Simulation summary

Task: estimate the the bands' velocities (r2SCAN, with PBEsol's spin-orbit correction) result for Y3Te2S2 [C2/m, No. 12].
Answer: plasma energy in r2SCAN, with any correction for spin-orbit coupling 2.86 eV

Task: estimate the the bands' velocities (r2SCAN, with PBEsol's spin-orbit correction) result for HfTa5Nb6 [Immm, No. 71].
Answer: plasma energy in r2SCAN, with any correction for spin-orbit coupling 6.21 eV

Task: estimate the the bands' velocities (r2SCAN, with PBEsol's spin-orbit correction) result for Li8Au [I4/mmm, No. 139].
Answer: plasma energy in r2SCAN, with any correction for spin-orbit coupling 4.80 eV

Task: estimate the the bands' velocities (r2SCAN, with PBEsol's spin-orbit correction) result for HfZrSb [Pnma, No. 62].
Answer: plasma energy in r2SCAN, with any correction for spin-orbit coupling 2.80 eV

Q: What does the bands' velocities (r2SCAN, with PBEsol's spin-orbit correction) give for La3HfPd12 [Im-3m, No. 229] (spin-orbit: if heavy)?
A: The plasma energy in r2SCAN, with any correction for spin-orbit coupling is 3.52 eV.

Task: estimate the the bands' velocities (r2SCAN, with PBEsol's spin-orbit correction) result for CsPtHg3 [Pm-3m].
Answer: plasma energy in r2SCAN, with any correction for spin-orbit coupling 4.79 eV

Q: What does the bands' velocities (r2SCAN, with PBEsol's spin-orbit correction) give for InHf4N3 [P-6m2, No. 187] (spin-orbit: if heavy)?
A: The plasma energy in r2SCAN, with any correction for spin-orbit coupling is 2.00 eV.

Q: What does the bands' velocities (r2SCAN, with PBEsol's spin-orbit correction) give for Hf2Zr2C3 [C2/m, No. 12]?
A: The plasma energy in r2SCAN, with any correction for spin-orbit coupling is 3.67 eV.